Calculated properties

Mo (Im-3m), C-F pair (interstitial C and F off-centre on a vacant Mo site), 108-site supercell by DFT-r2SCAN (remark: not checked against measurements; may include binding to the vacancy beside F; the interaction reaches far, so further shells and periodic images may matter) → binding energy of the lowest-energy configuration found (positive = attractive) 1.535 eV